DFT results

Crystal & Space group & Case & Method & Remark & Spin-up residual resistivity (spin parallel to the initial moments) [uOhm cm] & Spin-down residual resistivity (spin antiparallel to the initial moments) [uOhm cm] \\
\hline
orthorhombic titanium monosilicide & Pnma, no. 62 & anti-site disordering, LRO parameter S = 0.90 (S = 1 ordered, S = 0 random), ferromagnetic starting moments, static lattice, direction-averaged & LDA + Kubo-Greenwood on PBEsol geometries & not checked against measurements; may be somewhat high, as the method gives the perfect crystal a resistivity too; the host has few or slow carriers, so it may be off severalfold; relaxed without spin & 340 & 340 \\
cubic ruthenium aluminide & Pm-3m, no. 221 & ruthenium atoms randomly occupying aluminum lattice sites, defect concentration 12% on the Al sublattice, 6.1 per 100 sites overall, FM starting configuration, frozen lattice, orientationally averaged & LDA + Kubo-Greenwood on PBEsol geometries & - & 100 & 95 \\